Computed values

According to r2SCAN+U, Cu3Nb2O8 in P-1 has a heat of formation of -1.98 eV/atom.

According to r2SCAN meta-GGA, NdBeB₂ON₃ in No. 159 has a heat of formation of -1.76 eV/atom.